Calculated properties

Formula, Space group, Theory, Result
ScNiPt2, I4/mmm, r²SCAN, magnetisation μ0M 0.15 T; DOS spin polarization at EF -53 %
layered perovskite BaLa4Ti4O15, -, r²SCAN shifted to the HSE06 gap, ordinary refractive index at 589 nm 2.35; refractive index at 589 nm for light polarized along c 2.26
KAg2SbS4, I-42m, r²SCAN + SOC, spin splitting ΔEVB 0.00 meV; conduction band spin-splitting energy 0.00 meV
RhPd3Sb2, C2/m, r²SCAN, E_form -0.35 eV/atom
Cs2Al2O(AsO4)2, P-1, r²SCAN, bulk modulus B 30 GPa
Cd2P2Se6 (cadmium phosphorus triselenide), R-3, r²SCAN+rVV10, zz component of the Cd electric-field-gradient tensor in its principal axis system -1.68 ×10²¹ V/m²; EFG asymmetry (Cd) 0.00; zz component of the P electric-field-gradient tensor in its principal axis system -0.135 ×10²¹ V/m²; EFG asymmetry (P) 0.00; zz component of the Se electric-field-gradient tensor in its principal axis system 43.7 ×10²¹ V/m²; EFG asymmetry (Se) 0.15
Sc12Co5Ga, Immm, r²SCAN, zz component of the Ga electric-field-gradient tensor in its principal axis system -4.39 ×10²¹ V/m²; EFG asymmetry (Ga) 0.85; magnitude of CQ(Ga) 18.2 MHz; highest Ga NQR frequency 10.1 MHz
Y2RuIr3Si4, P-4m2, r²SCAN, NN Ir–Si separation 2.38 angstrom; NN Ru–Si separation 2.40 angstrom; NN Y–Ir separation 3.16 angstrom
La2Pd2Bi, P4/mbm, r²SCAN+rVV10, unscreened Drude ħω_p 3.30 eV; lowest principal unscreened plasma frequency 3.00 eV; lowest-energy plasmon 10.89 eV; percentage of solar radiation absorbed by an opaque slab 48 %; daylight transmittance of a 10 nm film 31 %; width of the photon-energy range with hyperbolic dispersion 0.00 eV
MnPtTe4, C2/m, r²SCAN+rVV10, C11 79.7 GPa; C12 18.2 GPa; C13 38.3 GPa; C22 119 GPa; C23 40.4 GPa; C33 69.0 GPa
cubic iron iodine boracite, -, r²SCAN+U, mean atoms-in-molecules (AIM) basin volume for Fe 10.9 Å^3; mean atoms-in-molecules (AIM) basin volume for B 1.2 Å^3; mean atoms-in-molecules (AIM) basin volume for O 11.6 Å^3; mean atoms-in-molecules (AIM) basin volume for I 35.9 Å^3
BaO (barium monoxide), Pm-3n, r²SCAN+rVV10, ΔE(VB1–VB2) 0.89 eV